zinc-blende MgSe in #216 | a learned potential, quasi-harmonic to first order, on a structure that the potential relaxed and DFT didn't | orientationally averaged coefficient of linear thermal expansion α at 300 K from a machine-learned interatomic potential 5.4 ppm/K | mean α$_{L}$ (ML potential, 300–1000 K) 6.2 ppm/K | MLIP-predicted mode-averaged Gruneisen parameter at T = 300 K 0.57 | (∂P/∂T)_V at 300 K from a machine-learned interatomic potential 0.83 MPa/K | linear thermal expansion coefficient along the a axis at 300 K from a machine-learning potential 5.4 ppm/K | coefficient of thermal expansion in the b direction at 300 K calculated with a machine learning interatomic potential 5.4 ppm/K